DFT results

* lanthanum yttrium germanide La2YGe6 [Cmmm]: DFT-r2SCAN density 6.37 g/cm³, energy above competing phases 70 meV/atom, cohesive energy 4.59 eV/atom, states at Fermi level 0.33 per eV per atom
* NiAlO2(OH) [Cmc21]: r2SCAN+U density 4.43 g/cm³, energy above competing phases 101 meV/atom